DFT results

In<sub>5</sub>SnSb<sub>3</sub>Te (P1), ε_[010] = -2.4%, uniaxial / PBEsol / minimum optical phonon frequency ω<sub>min</sub> at the Γ point (imaginary modes negative) 42.79 cm^-1
Sn2PtS3Se3 (Cm), +1% biaxial strain in the (001) plane / r2SCAN+rVV10 (remark: without LO-TO splitting) / highest optical phonon frequency at Γ 325 cm^-1
MgZn5S4Se2 (P3m1), +2% biaxial strain in the (0001) plane / DD-PBE0 / calculated E<sub>g</sub> (direct) 2.917 eV
In<sub>4</sub>AlPAs<sub>4</sub> (Imm2), P = 1.5 GPa / r2SCAN / V/N 26.1 A^3/atom
Ta<sub>3</sub>Mo<sub>5</sub> (Fmmm) / PBEsol (remark: without LO-TO splitting) / highest optical phonon frequency at Γ 248 cm^-1
ZrNiGe (P-62m) / PBEsol / bulk modulus B 165 GPa
CdPb<sub>2</sub>Se<sub>3</sub> (P-3m1), lattice parameters set to MgPb<sub>2</sub>Se<sub>3</sub> values / r2SCAN / calculated band-gap energy 0.57 eV
Lu2BiSbO8 (C2) / HSE06 / calculated band-gap energy 2.81 eV
PtTa<sub>2</sub>S<sub>4</sub>Se<sub>2</sub> (C2/m) / HISS / calculated band-gap energy 0.00 eV
NiAgTe (P4/nmm) / MACE-MPA-0 (machine-learned potential) / heat of formation -0.04 eV/atom
W2AlC (P63/mmc), -0.75% biaxial strain in the (10-10) plane / mBEEF / V/N 12.8 A^3/atom
SiAs (I4mm), lattice parameters set to GeAs values / HSE06 / minimum optical phonon frequency ω<sub>min</sub> at the Γ point (imaginary modes negative) 169.7 cm^-1